Simulation summary

crystal; symmetry; functional; electron effective mass m* [mₑ]
KNa2Ag3SbP; R3m, #160; hybrid DFT (HSE06); 0.26
ordered Ba0.875Sr0.125O; P-6m2, #187; LAK; 0.60
NaAgLiRhH6; F-43m, #216; r2SCAN+D3(BJ)-ATM; 0.88
CsTlZrBr6; R3; rVV10; 1.71